Computed values

Al2B4N5Sb (space group Cm); r²SCAN (remark: doubtful: the cells may differ in a second way, such as a distortion that only some of them made, so their differences needn't come from the stated change); mean density of states in a window of roughly ±0.4 eV centred on E_F: 0.080 states/eV per atom
Si5Ta2Ti2Zr (space group R3m); PET-OMAD-S (machine-learned potential); mean atomic volume: 16.7 Å3/atom
IIn2P (space group P3m1), at a pressure of 4.5 GPa; LDA; mean atomic volume: 24.5 Å3/atom
IrNiGeSi (space group Pmn21); vdW-DF2; calculated band gap E_g: 0.00 eV
CuF8Na4Pd (space group P-1), +1.6% isotropic strain within the (100) plane; r²SCAN (remark: doubtful); calculated band gap E_g: 1.08 eV
AlIn3O6 (space group R3); revTPSS (remark: doubtful); reciprocal of the direction-averaged inverse hole effective mass: 1.616 m_0
Ga5AlN6 (space group Cm); GFN1-xTB (tight binding); Hill shear modulus: 52.03 GPa; Young's modulus (Voigt–Reuss–Hill average): 132.5 GPa; ν_VRH: 0.274; Vickers hardness (empirical model): 7.857 GPa; v_L (polycrystal): 5.807 km/s; isotropic aggregate V_S: 3.242 km/s
Eu3P12Sn3Sr11 (space group R3); PBE+U; E_form: -0.98 eV per atom
InN6Sc5 (space group Cmmm); PBE; E_form: -1.51 eV per atom
AuCoPtSn (space group F-43m); MACE-MPA-0 (machine-learned potential); mean atomic volume: 16.8 Å3/atom
AsBiSeTe2 (space group R3m); optB88-vdW; E_form: -0.16 eV per atom
BiF10P (space group P-1), +3% isotropic strain within the (010) plane; PBE+D3(BJ); energy relative to the unstrained structure: 0.965 meV atom⁻¹; mean in-plane stress σ_∥ (positive = tensile): 0.390 GPa